Computed values

| Crystal | Symmetry | Case | measured | Theory | Remark | Result |
|---|---|---|---|---|---|---|
| Ga2SSe | P-6m2 | indium at the gallium position (next to 1 Ga and 3 Se), substitution level 1/16 | - | PBE+D3(BJ) | - | substitution energy 0.4 eV |
| Al2CoNi (001) surface | P21 | film thickness 4.6 Å | - | PBEsol | - | specific surface energy 2.1 J/m² |
| Ge2NbSi2Ti (100) surface | C2 | film thickness 4.3 Å | - | revPBE | - | electronic DOS in a window of about ±0.2 eV centered on the Fermi energy 0.485 states/eV per atom |
| O2Si | I-4 | boron at the silicon position, substitution level 1/12 | - | PBE | - | unit-cell parameter a 8.734 angstrom; c-axis length 5.021 angstrom; ⟨d_NN⟩ (dopant site, 4-fold coordination) 1.463 angstrom; relative change in volume per atom -3.735 % |
| K2LiAlH6 | R-3m | Na substituting for Li, 1 in 4 | - | PBE | - | unit-cell parameter a 5.654 angstrom; c-axis length 27.91 angstrom; ⟨d_NN⟩ (dopant site, 6-fold coordination) 2.212 angstrom; relative change in volume per atom 3.540 % |
| KLaO6Ti2 | I-42m | - | - | PBE | doubtful | reciprocal of the direction-averaged inverse hole effective mass 1.232 m0 |
| orthorhombic MgSiN2 | Pna21 | - | - | PBEsol | - | E_form -1.3 eV atom⁻¹ |
| MoSSe | - | phosphorus at the sulfur position in a sheet, in-plane biaxial strain ε = +1%, substitution fraction 1/12 | - | HSE06 | doubtful | electron affinity (EA) 4.9 eV |
| YScP2O8 | I-4m2 | - | - | PBEsol | - | ρ 4.006 g/cc; mean NN distance 1.661 angstrom; unit-cell parameter a 6.752 angstrom; c-axis length 5.888 angstrom; mean bond length at the Sc site for 8-fold coordination 2.244 angstrom; mean bond length at the Y site for 8-fold coordination 2.293 angstrom |
| beta-AuSe (010) surface | - | film thickness 3.7 Å | - | PBEsol | - | mean NN distance 2.420 angstrom; z_max − z_min of the slab's atomic positions 2.925 angstrom; shortest interatomic contact 2.406 angstrom |
| 3C-CSi | F-43m | gallium at the silicon position, substitution level 1/16 | - | r2SCAN | doubtful | total magnetic moment per cell 0.003 Bohr magnetons; largest atomic spin magnetic moment 0.000 Bohr magnetons |
| B3CNb6 | Amm2 | - | - | PBEsol | - | E_form -0.6 eV atom⁻¹ |
| SSeSn | C2/m | nanosheet, 2-layer | - | PBE+D3(BJ) | - | cleavage energy E_cl 0.4 J/m² |
| Al3PSb2 | I-4m2 | Se substituting for P, 1 in 5 | - | PET-OMat-S (machine-learned potential) | - | substitution energy -0.1 eV |
| rock-salt TiC | Fm-3m | (110) surface, 12.3 Å film | TiC (Fm-3m): mean surface energy 1.19 J/m² (face) | PBE | - | specific surface energy 3.6 J/m² |
| Cs2O | R-3m | neutral missing cesium atom, 36 atoms per supercell | - | r2SCAN | - | total magnetic moment per cell 1 Bohr magnetons; largest atomic spin magnetic moment 0.199 Bohr magnetons |